Calculated properties

Calculations on GaAl4 (space group R-3m) with DFT-r2SCAN yield a shear modulus of 26 GPa and a Young's modulus of 71 GPa.
Calculations on Ni3CuBe4 (space group Im-3m) with phonons alone in r²SCAN, at 300 K yield a mean free path of electrons at 300 K in r2SCAN of 12.7 nm.
In the lab, K0.5Bi0.5TiO3 (alloy, P4mm) shows an optical gap of 3.01 eV (ceramic, direct-gap Tauc plot, UV-visible Tauc plot). Calculations on KBiTi2O6 (space group R3) with DD-RSH-CAM with spin-orbit coupling yield a calculated band gap of 4.71 eV.
With DFT-r2SCAN, we obtain for LaCu₂Ga₈ (space group No. 139) a root-mean-square Fermi velocity of 8.45 10⁵ m/s, a plasma frequency along a of 5.48 eV, a plasma frequency along b of 5.48 eV and a plasma frequency along c of 4.05 eV.
Calculations on NaInSb₂ (space group No. 113) with DFT-HSE06 yield a calculated least direct gap of 1.24 eV.
With DFT-PBEsol, we obtain for FeNiPt (space group No. 151) a phonon-limited resistivity at 300 K along the best direction of 4.28 μΩ cm, a mean spin polarisation of a current that phonons alone scatter of 98 %, a size of the mean spin polarisation of a current that phonons alone scatter of 98 % and a largest spin polarisation along any direction of a current that phonons alone scatter of 99 %.
Calculations on ScHf₃N (space group No. 31) with DFT-r2SCAN yield a shear modulus of 69 GPa and a Young's modulus of 173 GPa.
With r²SCAN+D4, we obtain for the (100) surface of orthorhombic GeS (space group Pnma) a surface energy of 0.22 J/m².
Calculations on SnTaSe₂ (space group No. 194) with rev-vdW-DF2 yield a density of 8.05 g/cm³, an energy above competing phases of -20 meV/atom and a states at Fermi level of 0.35 per eV per atom.
Calculations on LiMgTa2O4F (space group P-6c2) (temperature: 300) with DFT-r2SCAN yield a lattice thermal conductivity along c at 300 K by the Boltzmann equation in r2SCAN of 3.67 W/(m K).
With r²SCAN+U, we obtain for SrCu₆O₄ (space group No. 60) a calculated least direct gap of 1.33 eV.
With DFT-HSE06, we obtain for MgAs₂Te₄ (space group No. 166) a calculated least direct gap of 0.84 eV.
Calculations on Ga₃O₃(BO₃) (space group No. 176) with DFT-r2SCAN yield a volume of 10.1 Å³ per atom.
Calculations on RaPb₂ (space group No. 164) with DFT-r2SCAN yield a volume of 40.5 Å³ per atom.
With r²SCAN+rVV10, we obtain for MgIn₄ON₄(100) (space group No. 36) a surface energy of 1.39 J/m².
Calculations on In₄S₃ (space group No. 84) with DFT-HSE06 yield a calculated least direct gap of 1.11 eV.
Calculations on ScHfTe3 (space group R-3) with DFT-r2SCAN yield a bulk modulus of 44 GPa.
With DFT-r2SCAN, we obtain for SrCaNi₂H₆ (space group No. 123) a transmittance of daylight through a film 200 nm thick of 5 %, a reflectance at 555 nm of 13 % and a contrast of the reflectance between polarisations at 555 nm of 2 points.
With r²SCAN+rVV10, we obtain for TaV₂Te₆ (space group No. 12) a volume of 27.0 Å³ per atom.
With the Bethe-Salpeter equation (on r²SCAN's bands, from G0W0's gap), we obtain for MoOF₄ (molybdenum tetrafluoride oxide) (space group No. 85) (gap: G0W0) a calculated photon energy of the first bright exciton (counted from G0W0's gap) of 4.84 eV.
In experiments on SiC (hexagonal, P63mc), the mean surface energy is 3 J/m². With DFT-r2SCAN, we obtain for the (100) surface of SiC (space group Pnnm) a surface energy of 2.34 J/m².
With r²SCAN+rVV10, we obtain for Sr2HgAs2 (space group Cmc21) a shear modulus of 26 GPa and a Young's modulus of 65 GPa.
With r²SCAN+rVV10, we obtain for ordered In₀.₂₅Al₀.₇₅As(11-20) (space group No. 160) a surface energy of 0.86 J/m².
With DFT-r2SCAN, we obtain for RbCuS₄ (space group No. 15) a formation energy of -0.50 eV per atom.